DFT results

Within r2SCAN+rVV10, ZrSCl in #59 is found to have a photon-energy span of the optically clear window above the lowest-lying plasmon mode of 0.43 eV, a spectral width of the hyperbolic region of 1.97 eV, a CIELAB chroma C*ab of 26, a color coordinate L* of 66, an a* (redness/greenness) of 2 and a b* (yellowness/blueness) of 26.